First-principles data

W(110) with adsorbed CCHCH2CH(O)CHC by rev-vdW-DF2 -> nearest-neighbour C_ads–W_surf distance 2.01 Å, nearest-neighbour O_ads–W_surf distance 2.07 Å, r_max(C–C), adsorbate-internal bonds 1.53 Å, carbon–oxygen bond length in the adsorbate 1.46 Å